Calculated properties

splitting of adsorbed SiCl₃N(CH₃)₂ into adsorbed SiCl₂N(CH₃)₂ and one chlorine adatom on the silicon-terminated (210) face of HfSi (axis lengths b < c < a)
functional: harmonic transition-state theory on r2SCAN+rVV10//rev-vdW-DF2
remark: the same calculation in rev-vdW-DF2 missed its lab check on barriers
log10 of the forward rate constant in s⁻¹ (200 °C): 10.4
log10 of the forward rate constant in s⁻¹ (300 °C): 10.7
log10 of the forward rate constant in s⁻¹ (400 °C): 10.9
log10 of the backward rate constant in s⁻¹ (300 °C, per site at unit coverages): -6.4
log10 of the reaction probability per collision from the gas (300 °C): -0.2

interstitial H in amorphous Ga-Zn oxide (Ga:Zn = 2:1), mean over sites
functional: HSE06 (relaxed in HSE06) + transition-state theory with r2SCAN prefactors
remark: a learned potential made the glass; not checked against measurements
log10 of the lowest-barrier hop's rate per second (charge -1, H moves among the metals, at 100 °C): 1.9